Computed values

Formula & Space group & Case & observed & Functional & Remark & Result \\
\hline
Ir$_{21}$Al$_2$Cd & Immm, No. 71 & - & - & DFT (PBEsol) & - & cell volume per atom 14.2 Å³/atom \\
Ti$_5$Sn$_3$ & P6$_3$/mcm, No. 193 & manganese-on-titanium substitution (15-fold site), 1 in 20 & - & hybrid DFT (HSE06) & - & electronic DOS in a window of about ±0.4 eV centered on the Fermi energy 0.479 states/eV per atom; spin polarization P close to the Fermi level 2.27 %; net μ$_{spin}$ per cell 4.558 μ_B; largest on-site spin moment 4.378 μ_B \\
WCo$_5$Pt$_6$ & Cmmm, No. 65 & (010) slab, 5.7 Å film & - & DFT (PBEsol) & - & E$_{surf}$ 2.57 J m-2 \\
PtTe$_2$ & C2/m, No. 12 & gallium-on-platinum substitution, 1 in 12 & - & vdW-DF2 & - & electronic DOS in a window of about ±0.4 eV centered on the Fermi energy 0.336 states/eV per atom \\
Y$_2$CuZnAs$_2$O$_2$ & P$\bar{4}$m2, No. 115 & neutral arsenic vacancy, 32-atom cell, from the pure elements & - & DFT (PBEsol) & - & formation energy 1.36 eV \\
TaNbPd & P4/nmm & neutral Nb vacancy, 24-atom cell, from the pure elements & - & PET-MAD-S 1.6 (machine-learned potential) & - & formation energy 2.77 eV \\
SnAu$_2$F$_8$ & - & mercury-on-gold substitution in a sheet, 1 in 6 & - & r²SCAN+rVV10 & - & E$_{vac}$ − E$_{VBM}$ 8.65 eV \\
RbZnP & P$\bar{6}$m2, No. 187 & (11$\bar{2}$0) slab, 6.1 Å film & - & HISS+SOC & - & electron affinity (EA) 2.13 eV \\
1T-ZrTe$_2$ & - & yttrium-on-zirconium substitution, 1 in 9 & - & r²SCAN+D3(BJ) & - & electronic DOS in a window of about ±0.4 eV centered on the Fermi energy 0.210 states/eV per atom \\
Pd2TeSe6 & P-31m & (11-20) surface, 13.4 Å film & - & DFT (PBEsol) & - & electronic DOS in a window of about ±0.2 eV centered on the Fermi energy 0.268 states/eV per atom \\
In$_3$GaAs$_3$Sb & P1, No. 1 & neutral antisite indium on the antimony sublattice, 32-atom cell, from the pure elements & - & r²SCAN+D3(BJ) & doubtful: it includes the strain energy of another functional's geometry & formation energy 1.47 eV \\
CrRh$_2$ & I4$_1$/amd, No. 141 & - & - & PET-OMat-S (machine-learned potential) & - & C$_{44}$ 161.8 GPa; Poisson's ratio (Hill) 0.239; polycrystalline longitudinal sound velocity 5.894 km/s; isotropic aggregate V$_S$ 3.450 km/s; elastic Debye temperature θ$_D$ 477.9 K \\
K2Te3 & Pnma & Cs substituting for K, 1 in 24 & - & DFT (PBEsol) & doubtful: it relaxed to a cell whose proportions differ from the given one's by over 8% & ΔE$_{sub}$ -0.05 eV \\
YHBrI & P6$_3$mc, No. 186 & sheet, 3 layers & - & r²SCAN+D3(BJ) & doubtful & E$_{vac}$ − E$_{VBM}$ 5.95 eV \\
Ba2Sc2O2Te3 & C2/m & - & - & TPSS & doubtful: it includes the strain energy of another functional's geometry & formation energy per atom -2.25 eV/atom \\
AgGaP2S6 & C2 & sheet, 1 layer & - & DFT (r2SCAN) & - & electron affinity (EA) 4.26 eV \\
TaIrSi & P2$_1$/m, No. 11 & bismuth-on-silicon substitution (next to 5 Ir and 4 Ta), 1 in 12 & - & r²SCAN+SOC & - & electronic DOS in a window of about ±0.4 eV centered on the Fermi energy 0.356 states/eV per atom \\
langasite-type Ba$_3$Ga$_3$Si$_2$TaO$_{14}$ & - & zinc-on-gallium substitution, 1 in 6 & - & DFT (r2SCAN) & - & calculated largest spacing between adjacent energy levels near the Fermi level 4.177 eV; calculated highest occupied to lowest unoccupied eigenvalue gap 0.104 eV \\
Ta$_2$WMoC$_4$ & P3m1, No. 156 & hafnium-on-tantalum substitution (site 1 of 2), 1 in 8 & - & DFT (PBEsol) & - & ΔE$_{sub}$ 0.61 eV \\
honeycomb Li$_2$IrO$_3$ & - & bismuth-on-iridium substitution, 1 in 6 & - & DFT (PBEsol) & - & ΔE$_{sub}$ -0.26 eV \\
YCuSi & Pmmm, No. 47 & neutral interstitial boron atom, 24-atom cell, from the pure elements & - & hybrid DFT (HSE06) & doubtful: it includes the strain energy of another functional's geometry & formation energy 1.64 eV \\
Ag$_2$Cu$_7$ & Immm, No. 71 & (110) slab, 8.4 Å film & - & r²SCAN+SOC & - & electronic DOS in a window of about ±0.2 eV centered on the Fermi energy 0.282 states/eV per atom \\
In$_4$Hf$_2$SnO$_{12}$ & P1, No. 1 & - & - & hybrid DFT (HSE06) & - & strong-absorption onset (α = 10 μm⁻¹) 4.983 eV; R at 589 nm 11.21 %; index of refraction at 589 nm 2.007; extinction coefficient at 589 nm 0.000; index of refraction at 193 nm 2.369; extinction coefficient at 193 nm 0.542 \\
Hf$_4$ZnN$_2$ & P2$_1$/m, No. 11 & neutral zinc vacancy, 28-atom cell, from the pure elements & - & hybrid DFT (HSE06) & doubtful: it includes the strain energy of another functional's geometry & formation energy 1.39 eV \\
Hg$_3$Zn$_3$Se$_2$Te$_4$ & Pmm2, No. 25 & gold-on-mercury substitution (site 2 of 3), 1 in 6 & - & DFT (r2SCAN) & - & a 4.287 angstrom; lattice parameter b 4.351 angstrom; unit-cell edge length c 18.84 angstrom; average of the 4 shortest interatomic distances from the doping site 2.651 angstrom; per-atom volume change ΔV/V$_0$ -1.537 % \\
SrMgHfPt$_2$ & I$\bar{4}$m2, No. 119 & (100) slab, 6.5 Å film & - & DFT (r2SCAN) & - & work function 3.47 eV \\
LaCu$_2$P$_2$ & P$\bar{3}$m1, No. 164 & (10$\bar{1}$1) slab, 12.1 Å film & - & DFT-LDA & - & work function 4.34 eV \\
MgCuSb & P63mc & - & - & DFT (PBEsol) & without LO-TO splitting & ω$_{max}$(Γ) 240 1/cm \\
TlCdAsBr$_6$ & P312, No. 149 & (11$\bar{2}$0) slab, 13.9 Å film & - & HISS+SOC & - & calculated band-gap energy 3.92 eV \\
MgRhSi$_2$ & Cmcm, No. 63 & - & - & r²SCAN+D3(BJ)-ATM & - & electronic DOS in a window of about ±0.2 eV centered on the Fermi energy 0.270 states/eV per atom \\
Ni$_2$GaSi & P4/mmm, No. 123 & palladium-on-nickel substitution, 1 in 16 & - & MACE-MPA-0 (machine-learned potential) & - & ΔE$_{sub}$ 0.15 eV \\
RbBe2F5 & C2 & - & RbBe2F5 (phase not stated): refractive index = 1.332 (mean index) & r²SCAN+D3(BJ) & - & mean clamped-ion dielectric constant 1.865; directionally averaged long-wavelength refractive index 1.366 \\